When ordered In0.5Al0.5As (P3m1, No. 156) (ε_biax = -2% in the (11-20) plane) is calculated with HSE06, the frequency of the lowest Γ-point optical mode (negative values denote imaginary frequencies) is 53.86 1/cm.